A (110) slab of zinc-blende copper(I) chloride (thickness t = 9.6 Å) was studied in DFT-LDA (remark: doubtful: the cells may differ in a second way, such as a distortion that only some of them made, so their differences needn't come from the stated change), where its electron affinity equals 4.49 eV.

Within DFT (PBEsol), a (11-20) slab of CuNbO3 (No. 167) (thickness t = 10.3 Å) is found to have an electron affinity of 4.78 eV.